Calculated properties

K4CdAs2 (R-3m) by r2SCAN meta-GGA (remark: doubtful: it includes the strain energy of another functional's geometry) → enthalpy of formation -0.6 eV atom⁻¹
rhombohedral Al1 Rh1 Sr2 (R3m, no. 160) by r2SCAN+D3(BJ)-ATM+SOC → enthalpy of formation -0.4 eV atom⁻¹
tetragonal Ag1 Ti1 Zr4 (P4/mmm, no. 123) by rMS-RPBEl (remark: doubtful: it includes the strain energy of another functional's geometry) → enthalpy of formation 0.0 eV atom⁻¹
BaPO3 (Fm-3m) by HSE06 hybrid DFT → enthalpy of formation -1.9 eV atom⁻¹
monoclinic Cr1 Cu1 Se4 (P2/m, no. 10) by r2SCAN meta-GGA → enthalpy of formation -0.4 eV atom⁻¹
Zr2TiHfN4 (P3m1) by HSE06 hybrid DFT → enthalpy of formation -1.7 eV atom⁻¹
orthorhombic Ag2 S2 Se1 Sn1 (Cmc21, no. 36) by DFT (PBEsol) → enthalpy of formation -0.2 eV atom⁻¹
tetragonal Br8 Ca1 Sr3 (I4/mmm, no. 139) by DFT-LDA → enthalpy of formation -2.6 eV atom⁻¹
monoclinic Ag1 Ge1 O5 Ta1 (C2/c, no. 15) by optB88-vdW (remark: doubtful: it includes the strain energy of another functional's geometry) → enthalpy of formation -2.1 eV atom⁻¹
trigonal Be1 S3 Te3 Zn5 (P3m1, no. 156) by r2SCAN meta-GGA → enthalpy of formation -0.7 eV atom⁻¹
tetragonal Cd1 Ti2 (I4/mmm, no. 139) by r2SCAN meta-GGA → enthalpy of formation -0.1 eV atom⁻¹
trigonal Al2 La1 Mg1 Pt2 (P-3m1, no. 164) by MACE-MPA-0 (machine-learned potential) → enthalpy of formation -1.0 eV atom⁻¹